Computed values

[PBEsol] TiNiSi-type CoMnSi: density of states within about 0.4 eV of the Fermi level = 0.726 states/eV per atom, spin polarisation near the Fermi level = -19.22 %, largest spin moment on one atom = 2.667 μB [experimental value: ordered moment = 3 μB (TiNiSi type, for Mn, approximate)]
[GAM] Ag-Al-Sn compound Ag12Al5Sn (P-62m, hexagonal): density of states within about 0.4 eV of the Fermi level = 0.312 states/eV per atom
[r²SCAN+D3(BJ)] TaMn2S6 (C2/m), no spin: density of states within about 0.4 eV of the Fermi level = 0.898 states/eV per atom, energy relative to the ferromagnetic start = 1324 meV per Mn atom
[LDA] Zr4S2Se5Te (P3m1), -1.5% biaxial strain in the (0001) plane, other dimensions held: density of states within about 0.4 eV of the Fermi level = 0.214 states/eV per atom
[PBEsol] UCo2Ni2In (Pm): density of states within about 0.4 eV of the Fermi level = 1.197 states/eV per atom, energy relative to the Imm2 order = -2.524 meV/atom
[r2SCAN] Cr-Ru-Rh compound Cr2Ru5Rh5 (P4mm, tetragonal), P4mm order with 62% unlike pairs: density of states within about 0.4 eV of the Fermi level = 1.084 states/eV per atom, energy relative to the Pmmm order = -3.282 meV/atom
[rev-vdW-DF2] Ge3Bi2Te6 (R3m, rhombohedral), +0.75% uniaxial strain along [11-20]: density of states within about 0.4 eV of the Fermi level = 0.225 states/eV per atom
[r2SCAN] Ni2GeS4 (Fd-3m, cubic), -1.5% biaxial strain in the (001) plane: density of states within about 0.4 eV of the Fermi level = 0.691 states/eV per atom, energy relative to the unstrained cell = 0.994 meV/atom, mean in-plane stress, positive in tension = -0.493 GPa
[optPBE-vdW] Co-Al-Pb compound CoAlPb (Pnma, orthorhombic): density of states within about 0.4 eV of the Fermi level = 0.643 states/eV per atom
[PBEsol] Fe7Co3PdNi3 (P4mm): density of states within about 0.4 eV of the Fermi level = 0.993 states/eV per atom, spin polarisation near the Fermi level = -44.91 %, largest spin moment on one atom = 2.771 μB
[PBEsol] Lu6As2Sb3Bi (C2/m, monoclinic), on the lattice of Y6As2Sb3Bi: density of states within about 0.4 eV of the Fermi level = 0.161 states/eV per atom
[BEEF-vdW] ordered Ge0.5Sn0.5Te2 (Cmc2_1, orthorhombic): density of states within about 0.4 eV of the Fermi level = 0.399 states/eV per atom
[LDA] TaW2Mo8 (C2/m): density of states within about 0.4 eV of the Fermi level = 0.558 states/eV per atom
[PBEsol] CsCl-type CoSi (Pm-3m), spins alternating (001) planes: density of states within about 0.4 eV of the Fermi level = 0.667 states/eV per atom, largest spin moment on one atom = 0.001 μB, energy relative to the ferromagnetic start = 0.53 meV per Co atom
[MS-B86bl] NbZr5N5 (C2/m): density of states within about 0.4 eV of the Fermi level = 0.421 states/eV per atom
[AM05] Nb-Mn-Ru compound Nb4MnRu (Pmmn, orthorhombic): density of states within about 0.4 eV of the Fermi level = 0.754 states/eV per atom